formula & system & theory & shortest O–Mo distance between the molecule and the surface (O in the molecule, Mo in the surface) [Å] & maximum adsorption-induced C–O bond stretching in the molecule [%] & net Bader charge on the adsorbed molecule [e] \\
\hline
bare Mo(110) slab & ethanol adsorbed, in-plane cell area 1.12 nm² & r²SCAN+rVV10 & 2.36 & 3 & -0.04 \\